First-principles data

When CdCN$_{2}$(01$\bar{1}$2) with a Ba$_{3}$W$_{2}$O$_{9}$(01$\bar{1}$2) overlayer is calculated with r2SCAN+rVV10, the work of interfacial separation is 0.51 J/m^2, the shortest interfacial contact distance is 2.26 angstrom and the dipole potential step across the interface is -0.30 eV. We ran r2SCAN+rVV10 on P-4m2 CdZnTe2(100) [zincblende (110)] on P-4m2 HgCdTe2(001) [zincblende (100)] and found that its work of interfacial separation is 0.21 J/m^2, its shortest interfacial contact distance is 2.84 angstrom and its dipole potential step across the interface is 0.17 eV. We ran r2SCAN+rVV10 on Ti$_{2}$N(110) with a Hf$_{2}$Te(001) overlayer and found that its work of interfacial separation is 2.32 J/m^2, its shortest interfacial contact distance is 2.66 angstrom and its contact potential difference is 0.07 eV. We ran r2SCAN+rVV10 on Be(0001) deposited on X1 oxyorthosilicate-type La$_{2}$SiO$_{5}$($\bar{1}$01) (remark: this method failed its lab check) and found that its work of separation (WoS) is 0.88 J/m^2, its work of adhesion (capped at twice the metal surface energy) is 0.88 J/m^2 and its equilibrium wetting angle θ$_{eq}$ is 124 deg. We ran r2SCAN+rVV10 on Ti(0001) deposited on rhombohedral trifluoride-type AlF$_{3}$(10$\bar{1}$0) (remark: the interface didn't stay intact; this method failed a lab check: a work of adhesion's change between two substrates) and found that its work of separation (WoS) is 1.69 J/m^2, its work of adhesion (capped at twice the metal surface energy) is 1.69 J/m^2 and its equilibrium wetting angle θ$_{eq}$ is 107 deg. When NdB$_{6}$(111) with a B$_{13}$C$_{2}$(0001) overlayer is calculated with r2SCAN+rVV10, the work of interfacial separation is 3.76 J/m^2, the shortest interfacial contact distance is 1.72 angstrom and the contact potential difference is 1.37 eV. When the V$_{2}$NiSe$_{4}$ bilayer is calculated with r2SCAN+rVV10 (remark: this method failed a lab check: work of separation), the interlayer separation energy is 0.371 J/m^2. When Pd(111) on CaO(001) (rock salt structure) is calculated with r2SCAN+rVV10 (remark: this method failed a lab check: a work of adhesion's change between two substrates), the work of separation (WoS) is 1.20 J/m^2, the work of adhesion (capped at twice the metal surface energy) is 1.20 J/m^2 and the equilibrium wetting angle θ$_{eq}$ is 111 deg.